Simulation summary

| Compound | Case | Functional | Remark | Mean H-O ICOHP (added H bonded to 1 O) [eV] | Mean H-O bond order ICOBI (added H bonded to 1 O) |
|---|---|---|---|---|---|
| surface of amorphous Al₂O₃, initially clean, with HF adsorbed at an areal density of 5.4 nm⁻² | 1.11 nm² cell | r²SCAN+rVV10 | a rebuilt layer, which a real surface needn't reach; from a provisional projection; one patch of a glass that a learned potential made; the slab may be too thin | -9.34 | 0.75 |
| initially clean monoclinic ZrO₂(1̄11) with 0.8 HCl per nm² adsorbed | 1.33 nm² cell | r²SCAN+rVV10 | from a provisional projection | -9.26 | 0.78 |